Simulation summary

| Compound | Case | Theory | Remark | Infrared intensity (per cell, field normal to the surface) [km/mol] |
|---|---|---|---|---|
| alpha-cristobalite SiO2 (101) surface carrying 4.9 × 10¹⁴ single silanols/cm² | band of the torsion of OH bonded to Si (mixed with the skeletal bend at C bonded to three C and Ru; one mode per cell) at the reacting site after the step O-H* + Ru(EtCp)(dmpd) → O-Ru(dmpd)* + EtCpH (dmpd = 2,4-dimethylpentadienyl), supercell cross-section 1.6 nm² | r2SCAN+rVV10 | not checked against measurements; the product may have lower forms; less sure, as it couples to atoms that were held | 4.0 |